Calculated properties

Q: What does r²SCAN+rVV10 give for the 180° domain boundary on (10-10) in wurtzite CuI (zigzag inversion domain wall, IDB* model) (remark: not checked against measurements; the functionals may have ended in unlike forms of the wall; a lower form on the path isn't counted)?
A: The domain-wall energy is -16.9 mJ/m².

Task: estimate the HSE06 ΔSCF result for a Ga atom (bonded to 1 H at 1.54 Å and 3 N at 1.97 to 2.01 Å; bonded to the added H; 0.7 Å into the GaN from the interface) at an N vacancy with added 2 H (charge 0; spin moment 1 μB; 0.3 Å into the amorphous SiO2 from the interface) in a stack of SiO2 on GaN(1-100) (remark: atoms' shifts narrowly missed their lab check; one small model of the interface; the mean of any spin-split line; atoms move off their sites; a lower structure may be missing).
Answer: Ga 2p XPS chemical shift relative to the average binding energy inside defect-free GaN -0.20 eV

Q: What does PBEsol give for Au migration by the vacancy mechanism in Ni in Fm-3m (path: the lowest for long-range travel, on Ni's site, paired with a vacancy of Ni) (remark: the same calculation in RPBE missed its lab check)?
A: The lowest principal value of the migration dipole tensor, P_saddle − ⟨P_ground⟩ with the ground state averaged over its orientations (positive when it dilates the lattice) is -2.0 eV, the middle eigenvalue of ΔP = P_saddle − ⟨P_ground state⟩, with ⟨ ⟩ the average over orientations (positive for lattice expansion) is 0.5 eV and the highest principal value of the activation elastic dipole tensor (saddle point minus orientation-averaged ground state, positive for expansion) is 8.6 eV.

Task: estimate the r²SCAN ΔSCF on r²SCAN+rVV10 geometries result for an I atom (bonded to Hf, and to Ni and Si of the surface) of intact adsorbed HfI4 on pristine NiSi(010) in the Pnma setting with b as the smallest lattice parameter (θ = 0.89 nm⁻²) (remark: its lab check passed, but had no case like this; the thin slab distorts; the surface is metastable, as it has a lower form; partly dissociated, with a bond stretched by over 18%; at best metastable, as a reacted form is lower).
Answer: I 3d5/2 BE (vs. EF, one-point calibration to experiment) 619.28 eV

Q: What does HISS give for Sn_Ga near the a-Al2O3/a-InGa3Zn2O8 interface (z = 4.3 Å into a-InGa3Zn2O8 (z = 0 at interface 1), bonding neighbors: 4 O) (remark: one site in one model; shallow levels aren't counted; includes a wider rearrangement of the stack)?
A: The q for E_VBM ≤ EF ≤ E_CBM in a-InGa3Zn2O8 is 1 e.

Q: What does DD-PBE0 on HSE06 geometries give for a substitutional Y impurity at the Zr site paired with a substitutional Sc impurity at the Hf site (Y(Zr)–Sc(Hf)) in ordered Hf0.5Zr0.5O2 in Pc, monoclinic (polar orthorhombic phase, Hf and Zr in alternate (001) planes, charge -1, spin 1/2, about C1 symmetry, nucleus: O with 1 Sc at 2.12 Å, 1 Hf at 2.17 Å and 1 Y at 2.37 Å, with the most spin) (remark: this charge is never the stable one)?
A: The isotropic ¹⁷O hyperfine constant A_iso is -42.3 MHz, the axial component of the ¹⁷O hyperfine tensor, (A∥ − A_iso)/2 is -113 MHz, the ¹⁷O quadrupole coupling constant is -13.1 MHz and the atomic spin population (Voronoi partitioning) is 0.750 electrons.

Task: estimate the RPBE//rev-vdW-DF2 result for Al–I bond cleavage in surface-bound Al(N(CH3)2)3I, giving adsorbed Al(N(CH3)2)3 and adsorbed I, on Al/Cu-terminated η2-CuAl(001) (lattice axes b < c < a) (remark: this method puts whole depositions too far uphill).
Answer: ΔEr (each adsorbed species calculated separately) -0.43 eV

Q: What does rev-vdW-DF2 with HSE06 band edges give for a substitutional N impurity at the Se site (N(Se)) in ordered GeSe0.75S0.25 in P-1, triclinic (ordered alloy, Wyckoff site 2i with 3 Ge neighbors at an average distance of 2.56 Å, chemical potentials of the pure elements) (remark: not checked against measurements)?
A: The defect formation energy at mid-gap is 1.43 eV and the q minimizing the formation energy E_f(q) at EF = Eg/2 above the VBM is -1 e.

Task: estimate the PW6B95-D3(BJ)//ωB97X-D3(BJ) result for the reactant complex of the gas-phase abstraction Ru(cymene)(chd) + CH3 → Ru(cyclo[C(C(CH3)2)CHCHC(CH3)CHCH])(chd) + CH4 (doublet; chd: 1,3-cyclohexadiene, cymene: p-cymene) (remark: not checked against measurements).
Answer: enthalpy minus the summed enthalpies of the isolated reactants, all at 298 K -6.8 kJ mol⁻¹

Q: What does LDA give for Sr-Ti co-doped wurtzite GaN with 25% Sr and 25% Ti on the cation sites (zero pressure, one Ga24Sr12Ti12N48 SQS, single-domain state) (remark: the same calculation in r2SCAN+rVV10 missed its lab check)?
A: The piezoelectric coefficient d33 is 11.5 pm/V, the piezoelectric coefficient d31 is -4.6 pm/V, the piezoelectric coefficient d15 is -5.3 pm/V and the effective thin-film piezoelectric constant d33,f, clamped in plane, along c is 6.74 pm/V.

Task: estimate the rev-vdW-DF2 result for the reaction MoO(acac)2(OH)* + H* → MoO(acac)2* + H2O* on Mo(111) (acac: acetylacetonate) (remark: this method missed its lab check; close to its periodic image, so may depend on the cell's size; the barrier may be far too high, as the path may not begin at the reactant's lowest pose; only an estimate, as no saddle converged).
Answer: reaction barrier referenced to the separately adsorbed reactants 2.79 eV

Q: What does G0W0@r²SCAN + r²SCAN relaxation energies give for interstitial Ni (Ni(i)) in ordered Mg0.5Zn0.5O in Pmc21, orthorhombic (chemically ordered alloy) (remark: a lower state may be missing; less sure for a partly filled d or f shell; the host's gap may be too narrow; not converged with the cell's size; not checked against measurements)?
A: The transition level ε(+1/0) measured from the VBM is 3.82 eV.